r2SCAN predicts that substitutional N on the O site (N_O) (site 3 of 4) in Be2La2O5 [C2/c, monoclinic] (1 of 20 replaced) has a total magnetization of the cell of 1 μB and a largest single-site spin moment (m_max) of 0.545 μB.